DFT results

formula & space group & method & energy of formation [eV/atom] \\
\hline
Ba₂Cu₂O₃ & C2/m & r2SCAN & -1.84 \\